{"formula": "a-Ga-Zn-O (cation ratio Ga:Zn = 1:2)", "case": "O atom (bonded to 1 Ga and 2 Zn at 1.82 to 1.96 Å), melt-quench model no. 1, without defects", "xc": "LAK on r²SCAN geometries", "remark": "such values missed their lab check; a learned potential made the glass", "¹⁷O quadrupolar coupling constant C_Q [MHz]": 4.17}
{"formula": "low-density a-InGaZnO4 model with ρ = 5.53 g·cm⁻³", "case": "O atom (bonded to 1 In, 2 Ga and 1 Zn; 2.93 Å from the defect) at an O vacancy holding two H (charge 0; as two H on metals; the missing O was bonded to 1 In and 2 Ga; nearest metals Ga at 1.6 Å, In at 2.2 Å, Ga at 2.5 Å, Zn at 2.9 Å and Ga at 3.6 Å)", "xc": "HSE06 on r²SCAN geometries", "remark": "such values missed their lab check; a learned potential made the glass", "¹⁷O quadrupolar coupling constant C_Q [MHz]": 2.46}
{"formula": "a-In-Ga-O (cation ratio In:Ga = 1:2)", "case": "O atom (bonded to 2 In and 1 Ga; 3.83 Å from the defect) at interstitial H (charge -1; as H on metal; nearest metals Ga at 1.8 Å, In at 1.9 Å, In at 2.7 Å, Ga at 2.9 Å and Ga at 3.4 Å)", "xc": "LAK on r²SCAN geometries", "remark": "such values missed their lab check; a learned potential made the glass; usually not the lowest form at this charge", "¹⁷O quadrupolar coupling constant C_Q [MHz]": 5.38}
{"formula": "amorphous 2:1:1 indium-gallium-zinc oxide", "case": "O atom (bonded to 3 In; 2.70 Å from the defect) at interstitial H (charge -1; as H on metal; nearest metals In at 1.7 Å, In at 2.1 Å, Zn at 2.5 Å, In at 3.2 Å and In at 3.4 Å)", "xc": "r2SCAN", "remark": "such values missed their lab check; a learned potential made the glass; usually not the lowest form at this charge; includes a lasting rearrangement of the glass", "¹⁷O quadrupolar coupling constant C_Q [MHz]": 4.63, "EFG asymmetry parameter η": 0.12}
{"formula": "amorphous In-Zn oxide (In:Zn = 1:2)", "case": "O atom (neighbours Zn at 1.99 Å (which has 5 O), Zn at 2.00 Å (4 O), Zn at 2.01 Å (4 O), In at 2.15 Å (5 O); 2.54 Å from the defect) at interstitial H (charge -1; as H on metal; nearest metals Zn at 1.6 Å, Zn at 1.8 Å, Zn at 2.3 Å, Zn at 3.1 Å and In at 3.3 Å)", "xc": "r2SCAN", "remark": "such values missed their lab check; a learned potential made the glass; usually not the lowest form at this charge; includes a lasting rearrangement of the glass", "¹⁷O quadrupolar coupling constant C_Q [MHz]": -2.03, "EFG asymmetry parameter η": 0.85}
{"formula": "a-Ga-Zn-O (cation ratio Ga:Zn = 1:5)", "case": "O atom (bonded to 4 Zn; 3.26 Å from the defect) at an O vacancy holding one H (charge +1; as H on metal; the missing O was bonded to 4 Zn; nearest metals Zn at 1.8 Å, Zn at 1.9 Å, Zn at 1.9 Å, Zn at 2.7 Å and Ga at 3.8 Å)", "xc": "LAK on r²SCAN geometries", "remark": "such values missed their lab check; a learned potential made the glass", "¹⁷O quadrupolar coupling constant C_Q [MHz]": 4.78}
{"formula": "amorphous 1:3:2 indium-gallium-zinc oxide", "case": "O atom (bonded to 1 Ga and 2 Zn; 2.90 Å from the defect) at interstitial H (charge -1; as H on metal; nearest metals Ga at 1.6 Å, Zn at 1.8 Å, Ga at 3.0 Å, Ga at 3.3 Å and Zn at 3.4 Å)", "xc": "r2SCAN", "remark": "such values missed their lab check; a learned potential made the glass; usually not the lowest form at this charge", "¹⁷O quadrupolar coupling constant C_Q [MHz]": 5.61, "EFG asymmetry parameter η": 0.50}
{"formula": "am-Ga2O3", "case": "O atom (bonded to 3 Ga; 3.11 Å from the defect) at an O vacancy (charge 0; the missing O was bonded to 3 Ga; nearest metals Ga at 1.3 Å, Ga at 1.7 Å, Ga at 3.0 Å, Ga at 3.2 Å and Ga at 3.3 Å)", "xc": "r2SCAN", "remark": "such values missed their lab check; a learned potential made the glass; includes a lasting rearrangement of the glass", "¹⁷O quadrupolar coupling constant C_Q [MHz]": 5.80, "EFG asymmetry parameter η": 0.59}